| Crystal | Case | Method | Remark | Atom-projected weight of O at the conduction band edge E_C [%] | Conduction band edge spin splitting (minority minus majority) [eV] |
|---|---|---|---|---|---|
| InAlP2:O (space group P-4m2) with O substituting 6.25% of P, [O_P] = 1.4×10²¹ cm⁻³ | ordered alloy phase, periodic dopants in the neutral charge state, undoped r2SCAN lattice vectors, spin-orbit effects omitted | TASK on r²SCAN geometries | not checked against measurements | 0.7 | 0.059 |
| AlP (F-43m) at a substitutional O doping level of 7.6×10²⁰ cm⁻³ (P-site dopant fraction x = 3.12%) | periodic dopant array, charge state q = 0, cell fixed to the undoped r2SCAN lattice, local symmetry 3m, no SOC | TASK on r²SCAN geometries | not checked against measurements | 1.2 | -0.061 |
| P-4m2 InAlP2 doped with 3.4×10^20 cm^-3 O on P sites (1.56% substitution) | ordered alloy phase, periodic dopants in the neutral charge state, undoped r2SCAN lattice vectors, spin-orbit effects omitted | r²SCAN | not checked against measurements | 0.3 | 0.005 |